DFT results

Within DFT-PBEsol, tetragonal Sc3Pt2Au [P4/mmm, tetragonal] is found to have a near-Fermi-level density of states (DOS, window half-width ≈ 0.2 eV) of 0.650 states/eV per atom.
hexagonal Hf4AgC2S [P-6m2, hexagonal] was studied in BEEF-vdW, where its near-Fermi-level density of states (DOS, window half-width ≈ 0.2 eV) equals 0.488 states/eV per atom.
Within BLYP, tetragonal MoNi2Ga [P4/mmm, tetragonal] (on the lattice of MoNi2Al) is found to have a near-Fermi-level density of states (DOS, window half-width ≈ 0.2 eV) of 0.916 states/eV per atom.
Within MS1, cubic ErAu5 [F-43m, cubic] is found to have a near-Fermi-level density of states (DOS, window half-width ≈ 0.2 eV) of 1.196 states/eV per atom, a degree of spin polarisation around EF of -61.47 % and a largest local spin magnetic moment μ_spin of 2.710 Bohr magnetons.
Within PBEsol+D3(BJ), tetragonal BaAgGe [P4/nmm, tetragonal] is found to have a near-Fermi-level density of states (DOS, window half-width ≈ 0.2 eV) of 0.745 states/eV per atom.
monoclinic SnHg4S2Te3 [Cm, monoclinic] was studied in DFT-r2SCAN, where its near-Fermi-level density of states (DOS, window half-width ≈ 0.2 eV) equals 0.143 states/eV per atom.
Within DFT-PBEsol, tetragonal Nb2W [I4/mmm, tetragonal] is found to have a near-Fermi-level density of states (DOS, window half-width ≈ 0.2 eV) of 0.942 states/eV per atom, an average Fermi velocity of 5.446 10⁵ m/s, an unscreened plasma energy averaged over polarisation directions of 7.753 eV, an ωp (basal plane) of 8.086 eV, a bare c-axis plasma frequency ωp,c of 7.038 eV and a product of resistivity and electron mean free path, averaged over directions of 5.827 10⁻¹⁶ Ω m².
Within DFT-HSE06, rhombohedral Sc4Pt3 [R-3m, rhombohedral] is found to have a near-Fermi-level density of states (DOS, window half-width ≈ 0.2 eV) of 0.305 states/eV per atom.
trigonal Ga3NPSb [P3m1, trigonal] was studied in HISS (remark: doubtful), where its near-Fermi-level density of states (DOS, window half-width ≈ 0.2 eV) equals 0.068 states/eV per atom.
Within vdW-DF-cx, orthorhombic Au2ScF5 [Immm, orthorhombic] (at 6 GPa) is found to have a near-Fermi-level density of states (DOS, window half-width ≈ 0.2 eV) of 0.240 states/eV per atom.
trigonal TiZn2 [P-3m1, trigonal] (on the lattice of ScZn2) was studied in r2SCAN+SOC, where its near-Fermi-level density of states (DOS, window half-width ≈ 0.2 eV) equals 0.655 states/eV per atom.
Within DFT-PBEsol, rhombohedral perovskite lanthanum cobaltite is found to have a near-Fermi-level density of states (DOS, window half-width ≈ 0.2 eV) of 0.488 states/eV per atom.
Within rev-vdW-DF2, orthorhombic LaScC [Pmmn, orthorhombic] is found to have a near-Fermi-level density of states (DOS, window half-width ≈ 0.2 eV) of 1.050 states/eV per atom.
Within r2SCAN+SOC, InGa2AlN2As2 [Pm] is found to have a near-Fermi-level density of states (DOS, window half-width ≈ 0.2 eV) of 0.119 states/eV per atom.
orthorhombic YCoC2 [Amm2, orthorhombic] was studied in DFT-PBEsol, where its near-Fermi-level density of states (DOS, window half-width ≈ 0.2 eV) equals 0.394 states/eV per atom, its average Fermi velocity equals 2.371 10⁵ m/s, its polycrystalline shear modulus in the Voigt-Reuss-Hill approximation equals 104.0 GPa, its Hill-averaged Young's modulus equals 262.1 GPa, its ν_VRH equals 0.261 and its polycrystalline P-wave velocity equals 7.245 km/s.
Within DFT-HSE06, rhombohedral Hf3Al2B4 [R32, rhombohedral] (+1.6% uniaxial strain along [1-100]) is found to have a near-Fermi-level density of states (DOS, window half-width ≈ 0.2 eV) of 0.111 states/eV per atom, a strain energy per atom of 3.006 meV/atom and a uniaxial stress (+ tensile, − compressive) of 4.898 GPa.
Within r2SCAN+rVV10, NbMoS3Se [P3m1] (+1.5% uniaxial strain along [11-20]) is found to have a near-Fermi-level density of states (DOS, window half-width ≈ 0.2 eV) of 0.486 states/eV per atom, a strain energy per atom of 2.234 meV/atom and a uniaxial stress (+ tensile, − compressive) of 2.425 GPa.
Within DFT-r2SCAN, ZrMoZn4 [F-43m] (+1% biaxial strain in the (111) plane, other dimensions held) is found to have a near-Fermi-level density of states (DOS, window half-width ≈ 0.2 eV) of 0.425 states/eV per atom, a strain energy per atom of 3.226 meV/atom and an average in-plane stress (tensile positive) of 3.323 GPa.
Within DFT-PBEsol, tetragonal TiNbIn [I4mm, tetragonal] is found to have a near-Fermi-level density of states (DOS, window half-width ≈ 0.2 eV) of 1.173 states/eV per atom, an average Fermi velocity of 2.393 10⁵ m/s, an unscreened plasma energy averaged over polarisation directions of 3.506 eV, an ωp (basal plane) of 3.901 eV, a bare c-axis plasma frequency ωp,c of 2.539 eV and a product of resistivity and electron mean free path, averaged over directions of 11.52 10⁻¹⁶ Ω m².
Within LDA+U, trigonal BaLa2O3 [P-3m1, trigonal] is found to have a near-Fermi-level density of states (DOS, window half-width ≈ 0.2 eV) of 0.362 states/eV per atom.
Within HISS, TiW3 [P4/mmm] is found to have a near-Fermi-level density of states (DOS, window half-width ≈ 0.2 eV) of 0.596 states/eV per atom and an average Fermi velocity of 6.291 10⁵ m/s.
cubic MgAu2Sn [Fm-3m, cubic] was studied in vdW-DF-cx, where its near-Fermi-level density of states (DOS, window half-width ≈ 0.2 eV) equals 0.280 states/eV per atom and its average Fermi velocity equals 11.33 10⁵ m/s.
orthorhombic ZnNi2In [Pmm2, orthorhombic] (on the lattice of ZnPt2In) was studied in rMS-RPBEl, where its near-Fermi-level density of states (DOS, window half-width ≈ 0.2 eV) equals 0.519 states/eV per atom and its average Fermi velocity equals 5.523 10⁵ m/s.
beta-molybdenum monoboride (+1.6% biaxial strain in the (001) plane) was studied in rev-vdW-DF2, where its near-Fermi-level density of states (DOS, window half-width ≈ 0.2 eV) equals 0.496 states/eV per atom, its average Fermi velocity equals 5.558 10⁵ m/s, its strain energy per atom equals 9.229 meV/atom and its average in-plane stress (tensile positive) equals 8.898 GPa.